DFT results

Q: What does r²SCAN molecular dynamics give for one impact of a neutral 8 eV He atom on clean W(100) (incident along the normal, on a line that passes 0.81 Å from W at the top and 1.67 Å from W 1.5 Å below the top, slab at 0 K) (remark: not checked against measurements; one trajectory, not a mean)?
A: The final translational energy E_f of scattered He is 7.68 eV, the final-to-initial energy ratio of scattered He is 96.0 %, the polar exit angle θ_f of scattered He, measured from the normal is 58 degrees and the He scattering angle on reflection (0 = undeflected) is 122 degrees.